Calculated properties

## C12H17OP (P21)
r²SCAN+rVV10 results
effective mass of electrons along the crystallographic a axis: 3.5 mₑ
electron effective mass me* along the b direction: 8.6 mₑ

## AlCeK2Si4O12 (C2/c)
r²SCAN+U results
C44: 27.5 GPa
C55: 34.4 GPa
C66: 31.7 GPa
C15: 3.8 GPa
C25: -2.6 GPa
C35: -7.2 GPa

## HgMgPbF6 (P-31c)
r²SCAN results
mean atoms-in-molecules (AIM) charge on Pb: 1.66 e
mean atoms-in-molecules (AIM) charge on Mg: 1.79 e
mean atoms-in-molecules (AIM) charge on Hg: 1.32 e
mean atoms-in-molecules (AIM) charge on F: -0.79 e

## Zn2Mg2SrSi2 (R-3m)
r²SCAN results
free-carrier plasma energy without interband screening: 4.96 eV
smallest principal value of unscreened ħω_p: 2.35 eV
lowest bulk plasmon energy: 12.80 eV
absorptance averaged over the solar spectrum in the opaque limit: 45 %
visible transmittance T_vis at a film thickness of 10 nm: 22 %
bandwidth of hyperbolic dispersion: 0.00 eV

## HfGeTe3 (Pnma)
r²SCAN+rVV10 results
formation enthalpy: -0.58 eV/atom

## C4H12AuN (P4/nmm)
r²SCAN+rVV10 results
distance to the convex hull: 198 meV per atom
cohesive energy of the solid: 3.79 eV/atom
ρ: 3.00 g/cm^3
SOC-corrected formation energy: -0.037 eV/atom

## NpInBr4 (C2/c)
r²SCAN+U results
Br 4p electron count per atom (filled states): 5.3
Br 4p-band center vs. VBM (occupied states): -2.46 eV

## Pd5ScB (P4/mmm)
r²SCAN results
imaginary part of the dielectric constant due to interband transitions at 0.5 eV: 20
imaginary part of the dielectric constant due to interband transitions at 0.75 eV: 20
imaginary part of the dielectric constant due to interband transitions at 1 eV: 23
imaginary part of the dielectric constant due to interband transitions at 1.25 eV: 26
imaginary part of the dielectric constant due to interband transitions at 1.5 eV: 20
imaginary part of the dielectric constant due to interband transitions at 2 eV: 18